Simulation summary

| formula | theory | remark | 0 K thermochemical threshold energy [eV] |
|---|---|---|---|
| polar dissociation of an isolated CFBr2I molecule to CFBr2⁺ and I⁻ by electron impact | r²SCAN-D4//ωB97X-D3(BJ) | not checked against measurements | 6.72 |